Compound & Symmetry & System & Theory & Calculated band gap [eV] & experiment \\
\hline
Lu$_{2}$TiNbO$_{7}$ & #8 & - & HSEsol & 1.12 & - \\
Bi$_{2}$SbGaS$_{6}$ & #160 & - & rVV10 & 0.48 & - \\
Rb$_{2}$GeBr$_{3}$Cl$_{2}$I & #8 & Cm site ordering, fraction of unlike pairs = 50% & PBE0 & 2.02 & - \\
Pb$_{2}$AlNbO$_{6}$ & #225 & lattice parameters set to Ba$_{2}$AlNbO$_{6}$ values & DSH & 4.60 & - \\
carbon dioxide (CO$_{2}$) & #167 & at 1 GPa & HSE06+D3 & 8.47 & - \\
In$_{2}$Al$_{5}$As$_{4}$Sb$_{3}$ & #160 & +1.5% uniaxial strain parallel to [0001] & hybrid DFT (HSE06) & 0.24 & - \\
C15 HfNi2 & Fd-3m & - & hybrid DFT (HSE06) & 0.00 & - \\
Pt$_{2}$Fe$_{5}$Pd & #44 & - & PBEsol+DMFT & 0.00 & - \\
Ca2NbIrO6 & Fm-3m & - & DD-r2SCANH & 2.83 & - \\
Cs$_{4}$RbKBi$_{2}$ & #189 & - & hybrid DFT (HSE06) & 0.36 & - \\
Sc3Cu2Hg & P4/mmm & - & HSE12s & 0.00 & - \\
PbCd3Te4 & R3m & on the lattice of PbZn3Te4 & hybrid DFT (HSE06) & 1.32 & - \\
CoRh$_{3}$Sb$_{4}$S$_{4}$ & #146 & lattice parameters set to CoRh$_{3}$As$_{4}$S$_{4}$ values & GW (G0W0 from r2SCAN) & 1.33 & - \\
Ta4NbMo & Amm2 & - & PBEsol+DMFT & 0.00 & - \\
LaRuPtSi2 & P4/nmm & - & HSE03 & 0.00 & - \\
ScBiH$_{2}$ClI$_{3}$ & #156 & lattice parameters set to YScH$_{2}$ClI$_{3}$ values & r2SCAN+D3(BJ) & 0.80 & - \\
YLuSc2O6 & P-3m1 & - & r2SCAN+rVV10 & 3.56 & - \\
A15 V$_{3}$Pd & #223 & - & DFT-PBEsol & 0.00 & band gap 0 eV (A15, a metal, no gap) \\
Fe$_{2}$Pt$_{5}$Zn & #139 & FM state & HSE12 & 0.00 & - \\
UO$_{2}$Br & #63 & +2.4% uniaxial strain parallel to [100] & r2SCAN+D3(BJ) & 0.34 & - \\
AlB$_{2}$N$_{3}$ & #12 & at 1.5 GPa & rev-vdW-DF2 & 2.66 & - \\
BaCaHgAs$_{2}$ & #36 & - & hybrid DFT (HSE06) & 0.81 & - \\
Ag$_{2}$CuIn & #123 & - & DFT-PBEsol & 0.00 & - \\
YMnPtP$_{2}$ & #119 & - & N12-SX & 0.00 & - \\